Calculated properties

* tetragonal HfTi5W2Zn4 in I4/mmm, tetragonal: HSEsol average DOS within approximately ±0.4 eV of the Fermi level 0.602 states/eV per atom
* CdZn4Al2 in C2/m: PBEsol electron-phonon resistivity at 300 K 10.9 μΩ·cm
* orthorhombic Ba3CdO4 in Cmmm, orthorhombic, on the lattice of Ba3SrO4: PBEsol lowest optical phonon frequency at Γ (imaginary shown as negative) -123.0 1/cm, relative permittivity ε_r (electronic contribution, averaged over directions) 5.069, static refractive index n(0) averaged over directions 2.252
* tetragonal Ta7Mo in P4/mmm, tetragonal: PET-OMat-S (machine-learned potential) shear modulus (VRH average) 31.01 GPa, E_Hill 88.24 GPa, c11 233.6 GPa, c12 172.1 GPa, c13 166.0 GPa, c33 235.4 GPa